{"compound": "BiAlCl₆", "space_group": "P312, no. 149", "method": "HSE06+D3", "calculated band gap [eV]": 4.61}
{"compound": "Li₂SiSe₃", "space_group": "Imm2, no. 44", "method": "HSE06", "calculated band gap [eV]": 1.83}